Computed values

Formula, Symmetry, System, Method, Remark, Result
"RhCl* + * → Rh* + Cl* on Rh(111), with * a surface site", -, -, rev-vdW-DF2, -, "TS Rh···Cl distance (bond cleavage) 2.86 Å; imaginary frequency of the transition state (magnitude, rigid slab) 40 cm⁻¹; transition-state net Bader charge of the adsorbate -0.31 e; change in forward activation energy on including zero-point energy -0.01 eV"
the gas-phase dissociative ionization e⁻ + VO2Br → VOBr⁺ + O + 2 e⁻, -, -, PBE0-D3(BJ)//ωB97X-D3(BJ), not checked against measurements, reaction threshold energy from thermochemistry at 0 K 13.74 eV
hydrogenated amorphous silicon nitride (SiN:H) with 20% H (modelled as Si44N62H26), -, "reaction Si-N + H2S → Si-SH + H-N of one molecule with one Si-N bond, at one 1.79 Å bond picked for a low transition state, with the attacked Si bonded to 1 H and 3 N, and the leaving N to 1 H and 2 Si at angles of 119° and 126° to the bond", r2SCAN+rVV10, the glass is a bond-switching model; includes a lasting rearrangement of the glass, zero-point energy correction to the pre-reaction complex energy (relative to the free gas and the empty glass) 0.08 eV; ΔZPE‡ relative to the separated gas molecule and glass host 0.01 eV; zero-point contribution to the energy of reaction (referenced to the isolated molecule and pristine glass) 0.18 eV
Mo, Im-3m, "in uniaxial strain normal to (111), lateral lattice held", RPBE, not checked against measurements; in r2SCAN an instability sets in before the peak, "σ_ideal (uniaxial strain, first true-stress peak) 40.7 GPa; engineering tensile strain at peak stress 30 %"
the gas-phase dissociative electron attachment e⁻ + GeHF2Cl → GeF2Cl + H⁻, -, -, r2SCAN-D4//ωB97X-D3(BJ), not checked against measurements, reaction threshold energy from thermochemistry at 0 K 2.67 eV
gas-phase reaction HfMe4 + H2S → HfMe3(SH) + CH4, -, -, PBE0-D3(BJ), not checked against measurements; a structure keeps a stray imaginary mode, 298 K reaction enthalpy -140.6 kJ mol⁻¹; ΔS of reaction at T = 298 K and p = 1 bar 9 J/(mol K)
diamond cubic Si, Fd-3m, "interstitial Y, charge +1, spin 1, about C3v symmetry, nucleus: Si with 4 Si at 2.34 to 2.36 Å, 4.55 Å from the atom with the most spin, mean of 6 alike", HSE, the ground state is unsure, local spin population from Voronoi analysis 0.011 electrons; l = 0 projected spin population in the atom's PAW sphere 0.003 electrons; d contribution to the site's PAW-sphere spin magnetisation 0.001 electrons
atomic H adsorbed on Ni/Si-terminated NiSi(111) precovered with 0.6 iPr-dad per nm², -, "1.54 nm² cell, iPr-dad: 1,4-diisopropyl-1,4-diazabutadiene", RPBE//rev-vdW-DF2, the same calculation in rev-vdW-DF2 missed its lab check on clean surfaces, formation energy w.r.t. H2 gas -0.50 eV
W, Im-3m, "in tension along [100], other stresses relaxed", r²SCAN, -, true axial stress σt under 1% tensile strain 4.49 GPa; true axial stress σt under 2.5% tensile strain 10.6 GPa; true axial stress σt under 5% tensile strain 19.0 GPa; true axial stress σt under 7.5% tensile strain 25.6 GPa; true axial stress σt under 10% tensile strain 29.9 GPa; true axial stress σt under 12.5% tensile strain 31.3 GPa
4H-SiC, P63mc, "Zr on C's site, on the 2a site with 4 Si neighbours at a mean 1.89 Å", r2SCAN with HSE06 band edges, -, zero-phonon line for hole capture in charge state +1 1.72 eV; reorganization energy for hole capture by the q = +1 defect 0.39 eV; average phonon energy for hole capture in charge state +1 61 meV; classical hole capture barrier (q = +1) 1.13 eV; FWHM at 300 K of the luminescence from hole capture by a centre of charge +1 0.40 eV
gas-phase DEA reaction InCl2Br + e⁻ → InCl2 + Br⁻, -, -, PBE0-D3(BJ)//ωB97X-D3(BJ), not checked against measurements, reaction threshold energy from thermochemistry at 0 K -0.13 eV
wurtzite GaN, -, "ruthenium diffusing interstitially, path: the lowest for long-range travel within one plane, charge +2", HSE, a change of spin could lower the barrier; not checked against measurements, "diffusion barrier 2.64 eV; ΔVm (> 0 if the migration barrier rises under compression) 8.5 Å^3; strain derivative of the migration barrier for biaxial strain in the (001) plane (tensile positive) -40 meV/%; lowest (signed) strain coefficient of the migration energy among orientations, under uniaxial tension along [100] -36 meV/%; (∂Em/∂ε)_max over orientations, uniaxial stress along [100], tension positive 31 meV/%"
interstitial H near the interface of Al2O3 on As-terminated In0.5Ga0.5As(001), -, "5.0 Å into the amorphous Al2O3 from interface 1, the upper As-terminated (001) face of In0.5Ga0.5As against Al2O3, bonded to 1 O at charge +1, bonded to 2 Al at charge -1", HSE, one site in one model; one charge is only metastable; its depth differs with its charge; this method missed its lab check, "thermodynamic charge-state transition energy (+1/-1) from the valence band top of In0.5Ga0.5As -0.02 eV; (+1/-1) charge transition level below the CBM of In0.5Ga0.5As 0.54 eV; +1/-1 trap level above the valence band edge of amorphous Al2O3 3.84 eV; thermodynamic transition level (+1/-1), energy below the conduction band minimum of amorphous Al2O3 1.59 eV"
amorphous InGaZnO4, -, "Ga atom (bonded to 4 O; 3.82 Å from the defect) at an O vacancy holding one H (charge -1; as H on metal; the missing O was bonded to 3 In and 1 Ga; nearest metals In at 2.1 Å, In at 2.3 Å, Ga at 2.4 Å, In at 2.6 Å and Ga at 3.7 Å)", r²SCAN, "not checked against measurements; a learned potential made the glass; metals trap two of the electrons, and in HSE06 such forms are almost never as stable as charge +1; without the cell's charged background, about 0.2 eV higher per unit of positive charge; with the core hole its sign may differ", initial-state Ga 1s core-level shift (CLS) from the mean Ga binding energy in the defect-free film 0.04 eV; initial-state chemical shift of the Ga 1s XPS binding energy from the same atom's defect-free value -0.12 eV
clean NiAl(110) surface, -, "C atom (in C2H5; bonded to 2 H and C, and to Al and 2 Ni of the surface) of reacted GaEt3 (split into C4H10Ga (on Al and Ni) and C2H5 (on Al and Ni)), coverage 1.08 per nm²", r2SCAN ΔSCF on r2SCAN+rVV10 geometries, not checked against measurements; other products may be lower, "core-level C 1s binding-energy shift (relative to C bonded to 2 H, C and Ga in gaseous GaEt3, after adding the adsorbate-free surface's work function) -0.77 eV; initial-state part of the C 1s shift (relative to C bonded to 2 H, C and Ga in gaseous GaEt3, after adding the adsorbate-free surface's work function) 2.08 eV; final-state (screening) part of the C 1s shift (relative to C bonded to 2 H, C and Ga in gaseous GaEt3, after adding the adsorbate-free surface's work function) -2.85 eV"
"Hf/C co-substituted wurtzite AlN (4.17% of cation sites Hf, 4.17% of anion sites C)", -, "stress-free, one quasi-random Al46Hf2C2N46 cell", HSE06 on r2SCAN+rVV10 geometries, this method missed its lab check, calculated band gap (counting any defect levels) 4.78 eV
rock-salt ZrP, -, r2SCAN structure, r2SCAN + SOC, -, "product of bulk resistivity and electron mean free path, ρ₀λ, for constant mean free path 9.50 ×10⁻¹⁶ Ω m²"
the gas-phase reaction HfF4(PH3) → HfF4 + PH3, -, -, ωB97M(2)//PBE0-D3(BJ), not checked against measurements, bond dissociation enthalpy at 298 K 42.3 kJ mol⁻¹
"lone Ru adatom at a B step of Ru(0001) whose edge carries Sn in every third site, the step having a triangular microfacet", -, -, transition-state theory on r2SCAN+rVV10 with PBEsol's prefactor, "this method missed its lab check on barriers; the program warned about an electronic state; functionals disagree on its spin; the slab's magnetism may be an artefact; the added element's arrangement is assumed; the prefactor is assumed, and may be tenfold off", single-path rate of adatom descent at the step via atomic exchange at 25 °C 1.9e+06 s⁻¹; single-path rate of adatom descent at the step via atomic exchange at 100 °C 3.5e+07 s⁻¹; single-path rate of adatom descent at the step via atomic exchange at 250 °C 9.5e+08 s⁻¹; single-path rate of adatom descent at the step via atomic exchange at 400 °C 6e+09 s⁻¹
gaseous InCl(NH3), -, name: amminechloroindium, ωB97X-D3(BJ), -, Hirshfeld partial charge on indium 0.27 e; Hirshfeld partial charge on chlorine -0.40 e; Hirshfeld ligand charge q(NH₃) 0.13 e
B-doped wurtzite Al0.75Sc0.25N with B on 8.33% of cation sites, -, "(0001) film at -3% biaxial strain, one quasi-random Al32Sc12B4N48 cell, single domain", r²SCAN, not checked against measurements, elastic constant C11 333 GPa; elastic constant C12 162 GPa; elastic constant C13 128 GPa; elastic constant C33 320 GPa; elastic constant C44 80 GPa
an adlayer of atomic N on Sc/Si-terminated ScSi(010) (axes c < a < b), -, 1.16 nm² cell, r2SCAN+rVV10//rev-vdW-DF2, not checked against measurements; the surface itself rearranges; lies above a mixture of thinner and denser layers in rev-vdW-DF2, "mean formation energy per adsorbate at 6.9 per nm², against N2(g) -1.30 eV; mean formation energy per adsorbate at 8.6 per nm², against N2(g) -1.40 eV"
gaseous Mo(C4H6)(CO)3, -, name: (butadiene)tricarbonylmolybdenum, r2SCAN-D4//ωB97X-D3(BJ), not checked against measurements, vertical ionization potential 7.81 eV; adiabatic ionization energy 7.58 eV; EA_v 1.41 eV; adiabatic electron affinity EA_ad 1.79 eV; VDE of the anion 2.00 eV
"thermal ALD, film: MoSi2, starting surface: tetragonal MoSi2(112), Si-terminated, pulse sequence: Mo(CO)6, Si3H8", -, "doses: 10 Pa for 2 s then 100 Pa for 10 s, with 5 s purges", a mean-field microkinetic model on r2SCAN+rVV10//rev-vdW-DF2 (worse than guessing on published processes), "this model missed its lab check; the model has no sink for the precursor's carbon, so any that stays limits growth; saturation is unsure, as dense layers rebuild the surface; no growth of MoSi2; that may be false, as this functional puts deposition too far uphill; not yet steady", net per-cycle Mo growth at 300 °C 0.00 atoms/nm²; net per-cycle Si growth at 300 °C 0.0093 atoms/nm²